Calculated properties

DFT-LDA predicts that A15 Ti<sub>3</sub>Pt has a density of states within about 0.4 eV of the Fermi energy of 1.177 states/eV per atom. HSE06 hybrid DFT predicts that a (1 0 0) slab of AgCd<sub>2</sub>AlO<sub>4</sub> [I-42m] (thickness t = 12.6 Å) has an electron affinity (EA) of 6.01 eV. DFT (PBEsol) gives Al2ScCd [I4/mmm] a mean atomic volume of 18.3 A^3/atom. r2SCAN meta-GGA predicts that a (1 0 0) slab of TiNi<sub>4</sub>Cu<sub>3</sub> [I4/mmm] (thickness t = 5.5 Å) has a density of states within about 0.2 eV of the Fermi energy of 0.708 states/eV per atom.